DFT results

## β-Ga₂O₃, N_{O} center, threefold (two tetrahedral Ga neighbors) O site, charge -1, no free-carrier scattering, 1e20 defects/cm³
PBEsol (partly with r²SCAN force constants) + T-matrix and Boltzmann transport results
remark: the same calculation in r2SCAN missed its lab check on dopants that give free carriers
average defect scattering rate of 1.5 THz phonons from mass contrast alone: 0.00033 ns⁻¹
average defect scattering rate of 2 THz phonons from mass contrast alone: 0.0012 ns⁻¹
average defect scattering rate of 3 THz phonons from mass contrast alone: 0.0074 ns⁻¹
average defect scattering rate of 4 THz phonons from mass contrast alone: 0.021 ns⁻¹
average defect scattering rate of 6 THz phonons from mass contrast alone: 1.5 ns⁻¹

## β-Si₃N₄, La_{Si} center, charge -1, La relaxed off the site, like an interstitial beside a vacancy, no free-carrier scattering, 1e20 defects/cm³
r²SCAN + T-matrix and Boltzmann transport results
remark: this method missed its lab check on dopants that give free carriers; this method makes the pure crystal's conductivity far too high
average defect scattering rate of 2 THz phonons from mass contrast alone: 2.8 ns⁻¹
average defect scattering rate of 3 THz phonons from mass contrast alone: 30 ns⁻¹
average defect scattering rate of 4 THz phonons from mass contrast alone: 130 ns⁻¹
average defect scattering rate of 6 THz phonons from mass contrast alone: 180 ns⁻¹
average defect scattering rate of 8 THz phonons from mass contrast alone: 88 ns⁻¹
average defect scattering rate of 12 THz phonons from mass contrast alone: 68 ns⁻¹

## zinc-blende AlP, Ge_{P} center, charge -1, no free-carrier scattering, 1e20 defects/cm³
PBEsol (partly with r²SCAN force constants) + T-matrix and Boltzmann transport results
remark: the same calculation in r2SCAN missed its lab check on dopants that give free carriers
average defect scattering rate of 1 THz phonons from mass contrast alone: 0.11 ns⁻¹
average defect scattering rate of 1.5 THz phonons from mass contrast alone: 0.73 ns⁻¹
average defect scattering rate of 2 THz phonons from mass contrast alone: 3.5 ns⁻¹
average defect scattering rate of 3 THz phonons from mass contrast alone: 58 ns⁻¹
average defect scattering rate of 4 THz phonons from mass contrast alone: 37 ns⁻¹
average defect scattering rate of 6 THz phonons from mass contrast alone: 23 ns⁻¹

## 4H-SiC, La_{C} center, 4H polytype, hexagonal (h) C site, charge -1, La relaxed off the site, no free-carrier scattering, 1e20 defects/cm³
HSE06 (partly with r²SCAN force constants) + T-matrix and Boltzmann transport results
remark: the same calculation in r2SCAN missed its lab check on dopants that give free carriers; from a small supercell, whose images affect the defect strongly
average defect scattering rate of 2 THz phonons from mass contrast alone: 2.0 ns⁻¹
average defect scattering rate of 3 THz phonons from mass contrast alone: 18 ns⁻¹
average defect scattering rate of 4 THz phonons from mass contrast alone: 170 ns⁻¹
average defect scattering rate of 6 THz phonons from mass contrast alone: 220 ns⁻¹
average defect scattering rate of 8 THz phonons from mass contrast alone: 73 ns⁻¹
average defect scattering rate of 12 THz phonons from mass contrast alone: 77 ns⁻¹

## Ga1 In1 O4 Zn1 (R3m), Co_{In} center, ordered model, neutral, 1e20 defects/cm³
HSE06 (partly with r²SCAN force constants) + T-matrix and Boltzmann transport results
remark: the same calculation in r2SCAN missed its lab check; the real, disordered material conducts heat much less well
average defect scattering rate of 0.5 THz phonons from mass contrast alone: 0.0034 ns⁻¹
average defect scattering rate of 1 THz phonons from mass contrast alone: 0.051 ns⁻¹
average defect scattering rate of 1.5 THz phonons from mass contrast alone: 0.27 ns⁻¹
average defect scattering rate of 2 THz phonons from mass contrast alone: 0.71 ns⁻¹
average defect scattering rate of 3 THz phonons from mass contrast alone: 10 ns⁻¹
average defect scattering rate of 4 THz phonons from mass contrast alone: 13 ns⁻¹

## zincite (ZnO), P_{O} center, charge -1, no free-carrier scattering, 1e20 defects/cm³
r²SCAN + T-matrix and Boltzmann transport results
remark: this method missed its lab check on dopants that give free carriers; the change in the bonds probably reaches beyond the atoms calculated; the longest shear waves are probably too slow
average defect scattering rate of 0.5 THz phonons from mass contrast alone: 0.00063 ns⁻¹
average defect scattering rate of 1 THz phonons from mass contrast alone: 0.0092 ns⁻¹

## zinc-blende GaAs (F-43m), Se on As's site, charge +1, no free-carrier scattering, 1e20 defects/cm³
r²SCAN + T-matrix and Boltzmann transport results
remark: this method missed its lab check on dopants that give free carriers
average defect scattering rate of 0.5 THz phonons from mass contrast alone: 3.7e-05 ns⁻¹
average defect scattering rate of 1 THz phonons from mass contrast alone: 0.00070 ns⁻¹
average defect scattering rate of 1.5 THz phonons from mass contrast alone: 0.0052 ns⁻¹
average defect scattering rate of 2 THz phonons from mass contrast alone: 0.038 ns⁻¹
average defect scattering rate of 3 THz phonons from mass contrast alone: 0.063 ns⁻¹
average defect scattering rate of 4 THz phonons from mass contrast alone: 0.024 ns⁻¹

## cubic In₂O₃, Ag_{In} center, C2-symmetric In site, neutral, 1e20 defects/cm³
PBEsol (partly with r²SCAN force constants) + T-matrix and Boltzmann transport results
remark: the same calculation in r2SCAN missed its lab check; the change in the bonds probably reaches beyond the atoms calculated
average defect scattering rate of 0.5 THz phonons from mass contrast alone: 6.3e-05 ns⁻¹
average defect scattering rate of 1 THz phonons from mass contrast alone: 0.0010 ns⁻¹
average defect scattering rate of 1.5 THz phonons from mass contrast alone: 0.0055 ns⁻¹
average defect scattering rate of 2 THz phonons from mass contrast alone: 0.020 ns⁻¹
average defect scattering rate of 3 THz phonons from mass contrast alone: 0.15 ns⁻¹
average defect scattering rate of 4 THz phonons from mass contrast alone: 0.46 ns⁻¹

## sapphire (Al₂O₃), Co_{Al} center, neutral, 1e20 defects/cm³
PBEsol (partly with r²SCAN force constants) + T-matrix and Boltzmann transport results
remark: the same calculation in r2SCAN missed its lab check
average defect scattering rate of 2 THz phonons from mass contrast alone: 0.13 ns⁻¹
average defect scattering rate of 3 THz phonons from mass contrast alone: 0.81 ns⁻¹
average defect scattering rate of 4 THz phonons from mass contrast alone: 3.7 ns⁻¹
average defect scattering rate of 6 THz phonons from mass contrast alone: 65 ns⁻¹
average defect scattering rate of 8 THz phonons from mass contrast alone: 71 ns⁻¹
average defect scattering rate of 12 THz phonons from mass contrast alone: 32 ns⁻¹

## zinc-blende AlSb, H_{Sb} center, charge -2, H relaxed off the site, like an interstitial beside a vacancy, no free-carrier scattering, 1e20 defects/cm³
r²SCAN + T-matrix and Boltzmann transport results
remark: this method missed its lab check on dopants that give free carriers; rough, as an atom is too loosely held to be harmonic
average defect scattering rate of 0.5 THz phonons from mass contrast alone: 0.062 ns⁻¹
average defect scattering rate of 1 THz phonons from mass contrast alone: 0.95 ns⁻¹
average defect scattering rate of 1.5 THz phonons from mass contrast alone: 5.3 ns⁻¹
average defect scattering rate of 2 THz phonons from mass contrast alone: 19 ns⁻¹
average defect scattering rate of 3 THz phonons from mass contrast alone: 78 ns⁻¹

## zinc-blende InP, Ca_{In} center, charge -1, no free-carrier scattering, 1e20 defects/cm³
r²SCAN + T-matrix and Boltzmann transport results
remark: this method missed its lab check on dopants that give free carriers
average defect scattering rate of 0.5 THz phonons from mass contrast alone: 0.021 ns⁻¹
average defect scattering rate of 1 THz phonons from mass contrast alone: 0.39 ns⁻¹
average defect scattering rate of 1.5 THz phonons from mass contrast alone: 2.8 ns⁻¹
average defect scattering rate of 2 THz phonons from mass contrast alone: 15 ns⁻¹
average defect scattering rate of 3 THz phonons from mass contrast alone: 77 ns⁻¹

## zinc-blende Ge₀.₅Si₀.₅, Mn_{Ge} center, ordered model, neutral, 3 unpaired electrons, 1e20 defects/cm³
HSE06 (partly with r²SCAN force constants) + T-matrix and Boltzmann transport results
remark: the same calculation in r2SCAN missed its lab check; leaves out scattering by the defect's spin or reorientation; rough, as its electronic state depends on the k-points; the real, disordered material conducts heat much less well
average defect scattering rate of 0.5 THz phonons from mass contrast alone: 0.00056 ns⁻¹
average defect scattering rate of 1 THz phonons from mass contrast alone: 0.0094 ns⁻¹
average defect scattering rate of 1.5 THz phonons from mass contrast alone: 0.053 ns⁻¹
average defect scattering rate of 2 THz phonons from mass contrast alone: 0.21 ns⁻¹
average defect scattering rate of 3 THz phonons from mass contrast alone: 2.8 ns⁻¹
average defect scattering rate of 4 THz phonons from mass contrast alone: 7.4 ns⁻¹

## wurtzite AlN (P6₃mc), As_{Al} center, charge +2, no free-carrier scattering, 1e20 defects/cm³
r²SCAN + T-matrix and Boltzmann transport results
remark: this method missed its lab check on dopants that give free carriers
average defect scattering rate of 2 THz phonons from mass contrast alone: 0.43 ns⁻¹
average defect scattering rate of 3 THz phonons from mass contrast alone: 2.9 ns⁻¹
average defect scattering rate of 4 THz phonons from mass contrast alone: 15 ns⁻¹
average defect scattering rate of 6 THz phonons from mass contrast alone: 180 ns⁻¹
average defect scattering rate of 8 THz phonons from mass contrast alone: 60 ns⁻¹
average defect scattering rate of 12 THz phonons from mass contrast alone: 56 ns⁻¹

## monoclinic HfO₂, Y_{Hf} center, charge -1, no free-carrier scattering, 1e20 defects/cm³
HSE06 (partly with r²SCAN force constants) + T-matrix and Boltzmann transport results
remark: the same calculation in r2SCAN missed its lab check on dopants that give free carriers; the host's anharmonic force constants fit less well than usual
average defect scattering rate of 1.5 THz phonons from mass contrast alone: 0.28 ns⁻¹
average defect scattering rate of 2 THz phonons from mass contrast alone: 0.92 ns⁻¹
average defect scattering rate of 3 THz phonons from mass contrast alone: 6.5 ns⁻¹
average defect scattering rate of 4 THz phonons from mass contrast alone: 25 ns⁻¹
average defect scattering rate of 6 THz phonons from mass contrast alone: 38 ns⁻¹
average defect scattering rate of 8 THz phonons from mass contrast alone: 48 ns⁻¹

## wurtzite GaN (P6₃mc), Ag_{Ga} center, charge -2, no free-carrier scattering, 1e20 defects/cm³
PBEsol (partly with r²SCAN force constants) + T-matrix and Boltzmann transport results
remark: the same calculation in r2SCAN missed its lab check on dopants that give free carriers
average defect scattering rate of 1 THz phonons from mass contrast alone: 0.015 ns⁻¹
average defect scattering rate of 1.5 THz phonons from mass contrast alone: 0.086 ns⁻¹
average defect scattering rate of 2 THz phonons from mass contrast alone: 0.32 ns⁻¹
average defect scattering rate of 3 THz phonons from mass contrast alone: 2.9 ns⁻¹
average defect scattering rate of 4 THz phonons from mass contrast alone: 24 ns⁻¹
average defect scattering rate of 6 THz phonons from mass contrast alone: 15 ns⁻¹

## C (Fd-3m), Cl on C's site, charge +2, 1 unpaired electron, no free-carrier scattering, 1e20 defects/cm³
HSE06 (partly with r²SCAN force constants) + T-matrix and Boltzmann transport results
remark: the same calculation in r2SCAN missed its lab check on dopants that give free carriers; leaves out scattering by the defect's spin or reorientation; from a small supercell, whose images affect the defect strongly; the force constants are rough
average defect scattering rate of 4 THz phonons from mass contrast alone: 0.17 ns⁻¹
average defect scattering rate of 6 THz phonons from mass contrast alone: 1.1 ns⁻¹
average defect scattering rate of 8 THz phonons from mass contrast alone: 4.6 ns⁻¹
average defect scattering rate of 12 THz phonons from mass contrast alone: 73 ns⁻¹
average defect scattering rate of 16 THz phonons from mass contrast alone: 140 ns⁻¹
average defect scattering rate of 24 THz phonons from mass contrast alone: 67 ns⁻¹

## wurtzite BeO (P6₃mc), Cl_{O} center, charge +1, no free-carrier scattering, 1e20 defects/cm³
HSE06 (partly with r²SCAN force constants) + T-matrix and Boltzmann transport results
remark: the same calculation in r2SCAN missed its lab check on dopants that give free carriers
average defect scattering rate of 3 THz phonons from mass contrast alone: 0.25 ns⁻¹
average defect scattering rate of 4 THz phonons from mass contrast alone: 0.89 ns⁻¹
average defect scattering rate of 6 THz phonons from mass contrast alone: 6.9 ns⁻¹
average defect scattering rate of 8 THz phonons from mass contrast alone: 43 ns⁻¹
average defect scattering rate of 12 THz phonons from mass contrast alone: 47 ns⁻¹
average defect scattering rate of 16 THz phonons from mass contrast alone: 51 ns⁻¹

## c-BN, Zr_{B} center, charge +1, no free-carrier scattering, 1e20 defects/cm³
PBEsol (partly with r²SCAN force constants) + T-matrix and Boltzmann transport results
remark: the same calculation in r2SCAN missed its lab check on dopants that give free carriers; from a small supercell, whose images affect the defect strongly
average defect scattering rate of 3 THz phonons from mass contrast alone: 1.3 ns⁻¹
average defect scattering rate of 4 THz phonons from mass contrast alone: 6.0 ns⁻¹
average defect scattering rate of 6 THz phonons from mass contrast alone: 130 ns⁻¹
average defect scattering rate of 8 THz phonons from mass contrast alone: 520 ns⁻¹
average defect scattering rate of 12 THz phonons from mass contrast alone: 78 ns⁻¹
average defect scattering rate of 16 THz phonons from mass contrast alone: 63 ns⁻¹

## diamond cubic Si, Ir_{Si} center, charge +1, no free-carrier scattering, 1e20 defects/cm³
HSE06 (partly with r²SCAN force constants) + T-matrix and Boltzmann transport results
remark: the same calculation in r2SCAN missed its lab check on dopants that give free carriers; from a small supercell, whose images affect the defect strongly
average defect scattering rate of 1 THz phonons from mass contrast alone: 1.2 ns⁻¹
average defect scattering rate of 1.5 THz phonons from mass contrast alone: 11 ns⁻¹
average defect scattering rate of 2 THz phonons from mass contrast alone: 120 ns⁻¹
average defect scattering rate of 3 THz phonons from mass contrast alone: 160 ns⁻¹
average defect scattering rate of 4 THz phonons from mass contrast alone: 76 ns⁻¹
average defect scattering rate of 6 THz phonons from mass contrast alone: 73 ns⁻¹

## zinc-blende BP, Sb_{B} center, charge +1, 1 unpaired electron, no free-carrier scattering, 1e20 defects/cm³
PBEsol (partly with r²SCAN force constants) + T-matrix and Boltzmann transport results
remark: the same calculation in r2SCAN missed its lab check on dopants that give free carriers; leaves out scattering by the defect's spin or reorientation; from a small supercell, whose images affect the defect strongly
average defect scattering rate of 1.5 THz phonons from mass contrast alone: 0.61 ns⁻¹
average defect scattering rate of 2 THz phonons from mass contrast alone: 2.4 ns⁻¹
average defect scattering rate of 3 THz phonons from mass contrast alone: 28 ns⁻¹
average defect scattering rate of 4 THz phonons from mass contrast alone: 400 ns⁻¹
average defect scattering rate of 6 THz phonons from mass contrast alone: 94 ns⁻¹
average defect scattering rate of 8 THz phonons from mass contrast alone: 70 ns⁻¹

## zinc-blende GaP (F4̄3m), H_{P} center, neutral, H relaxed off the site, like an interstitial beside a vacancy, 1e20 defects/cm³
PBEsol (partly with r²SCAN force constants) + T-matrix and Boltzmann transport results
remark: the same calculation in r2SCAN missed its lab check
average defect scattering rate of 0.5 THz phonons from mass contrast alone: 0.0020 ns⁻¹
average defect scattering rate of 1 THz phonons from mass contrast alone: 0.033 ns⁻¹
average defect scattering rate of 1.5 THz phonons from mass contrast alone: 0.19 ns⁻¹
average defect scattering rate of 2 THz phonons from mass contrast alone: 0.76 ns⁻¹
average defect scattering rate of 3 THz phonons from mass contrast alone: 7.4 ns⁻¹

## rock-salt MgO, La_{Mg} center, charge +1, no free-carrier scattering, 1e20 defects/cm³
HSE06 (partly with r²SCAN force constants) + T-matrix and Boltzmann transport results
remark: the same calculation in r2SCAN missed its lab check on dopants that give free carriers
average defect scattering rate of 2 THz phonons from mass contrast alone: 3.7 ns⁻¹
average defect scattering rate of 3 THz phonons from mass contrast alone: 68 ns⁻¹
average defect scattering rate of 4 THz phonons from mass contrast alone: 450 ns⁻¹
average defect scattering rate of 6 THz phonons from mass contrast alone: 59 ns⁻¹
average defect scattering rate of 8 THz phonons from mass contrast alone: 28 ns⁻¹
average defect scattering rate of 12 THz phonons from mass contrast alone: 21 ns⁻¹